First-principles data

Compound	Symmetry	Functional	Magnetic moment [μB per atom]
Ru4CoNi5	No. 10	r²SCAN	0.62